Calculated properties

Compound, Case, Method, Remark, Result
RuCl* → Ru* + Cl* on Ru(0001), -, rev-vdW-DF2, this method puts whole depositions too far uphill, reaction energy with each species adsorbed separately -0.14 eV
low-density amorphous structure of InGaZnO4 at 5.24 grams per cubic centimetre, "Zn atom (bonded to 3 O and 1 H; to 4 O without the defect; 1.76 Å from the defect) at an O vacancy holding one H (charge -1; as H on metal; the missing O was bonded to 1 In, 1 Ga and 1 Zn; nearest metals Ga at 1.8 Å, Zn at 2.1 Å, In at 2.3 Å, Zn at 2.9 Å and Zn at 3.2 Å)", HSE06 on r2SCAN geometries, "such values missed their lab check; a learned potential made the glass; it may ionize in a larger cell; metals trap two of the electrons, and in HSE06 such forms are almost never as stable as charge +1", ⁶⁷Zn NQCC (C_Q) 24.7 MHz
A-type lanthanum(III) oxide, "defect pair of O-site N and an O monovacancy, ground-state configuration in each charge state", HSE06, not checked against measurements, "lowest of the three principal elastic dipole components, charge -1, Fermi level pinned to the VBM (positive = lattice dilation) 6.2 eV; second-largest principal value of the elastic dipole tensor Pij at q = -1 with the Fermi level at the valence band edge (positive sign for expansion) 10.2 eV; largest eigenvalue of the defect force-dipole tensor at charge -1, with the Fermi level at the valence band edge (positive when the defect expands the lattice) 10.4 eV"
β-Si3N4(10-10) with 4.5 NH2 and 4.5 NH per nm², "surface N atom (bonded to 2 H and Si, and to Hf of the adsorbate; donating an H bond to N; level with the adsorbate-free surface's top heavy atom) beside the adsorbed product of the step N-H* + HfCl4 → N-HfCl3* + HCl, coverage 0.76 per nm²", r2SCAN on r2SCAN+rVV10 geometries, the product may have lower forms, "ground-state partial charge on N from Bader analysis -1.68 e; Bader charge on N in the core-hole state, including the charge of the hole -1.47 e"
dried a-SiO2 substrate with strained Si exposed at the surface and free OH at 1.4 groups/nm², "reaction Si2H6 → SiH2(SiH3)* + H* (opening one of the surface's Si-O bonds), A = 1.45 nm² per cell", ωB97M-V//r2SCAN+rVV10 with a CCSD(T) cluster correction, r2SCAN+rVV10 missed its lab check on barriers; one patch of a glass that a learned potential made; the slab has a lower form, "transition-state level, with the zero of energy at the separated reactants -0.08 eV"
a-HfO2 functionalized with OH at 6.7 groups/nm², "Hf atom (in Cl2HHfO; bonded to O and 2 Cl, and to 2 O of the surface) of the adsorbed product of the step O-HfCl3* + H2O → O-HfCl2(OH)* + HCl (earlier: HfCl4 binds at O-H and loses Cl as HCl), θ = 0.84 nm⁻²", r2SCAN+rVV10, "one small patch, and a learned potential made the glass; the product may have lower forms", d(Hf–O) 2.14 Å; minimum Hf–Cl bond length 2.37 Å; d_max(Hf–Cl) 2.43 Å; shortest Hf(adsorbate)–O(surface) bond length 1.87 Å; d_max(Hf–O_surf) 2.08 Å; vertical position with respect to the top non-H surface atom prior to adsorption 0.1 Å
MoCl4 adsorbed on Mo(110) with a precoverage of 7.1 CH3 nm⁻², in-plane cell area 1.12 nm², r2SCAN+rVV10//rev-vdW-DF2, the same calculation in rev-vdW-DF2 missed its lab check on clean surfaces, binding energy to the surface (negative if bound) -2.42 eV
"amorphous multicomponent oxide with In, Ga and Zn cations in a mole ratio of 1:3:2", "Zn atom (bonded to 4 O; 3.67 Å from the defect) at an O vacancy (charge +2; the missing O was bonded to 2 In and 2 Zn; nearest metals In at 2.0 Å, In at 2.2 Å, Zn at 2.7 Å, Zn at 3.2 Å and Zn at 3.7 Å)", r2SCAN, such values missed their lab check; a learned potential made the glass, ⁶⁷Zn NQCC (C_Q) 32.5 MHz; EFG asymmetry parameter η 0.27
gas-phase reaction Ga(dmp) → Ga + dmp, dmp: 3-dimethylaminopropyl, a collision-limit estimate on CCSD(T)//PBE0-D3(BJ), not checked against measurements, log10 of an upper bound on the high-pressure rate constant in s⁻¹ at 200 °C -14.8; log10 of an upper bound on the high-pressure rate constant in s⁻¹ at 300 °C -9.2; log10 of an upper bound on the high-pressure rate constant in s⁻¹ at 400 °C -5.2
"dissociative attachment (e + AsS → As⁻ + S, gas phase)", -, r2SCAN-D4//ωB97X-D3(BJ), not checked against measurements, minimum energy thermochemically required for the reaction at 0 K 3.26 eV
bare monoclinic ZrO2(-111), "surface O atom (bonded to H and 2 Zr; 0.1 Å above the adsorbate-free surface's top heavy atom) beside reacted H2S (split into SH (on Zr) and H (on O)), coverage 0.75 per nm²", r2SCAN+rVV10, other products may be lower, d(O–H) 0.97 Å; minimum O–Zr bond length 2.17 Å; d_max(O–Zr) 2.19 Å
C substituting for Si at the coincidence interface of B20 CoSi(001) with N-terminated TiN(111), "one solute atom per 1.15 nm², matched at 6:15 surface cells, rotated by 0°, TiN strained by 1.5% and -2.4%", r2SCAN, "this method missed its lab check; an idealized interface, with no sites tried inside the TiN; may not be fully relaxed; the host has moments that may be an artifact; the interface was relaxed in a higher electronic state", "solute-induced change in the work of separation per solute atom in the Rice-Wang model, solute on the TiN side after fracture (negative = embrittling) 1.69 eV; change in Griffith work of interfacial separation due to the solute, per unit area, solute on the TiN free surface after cleavage 0.24 J m-2"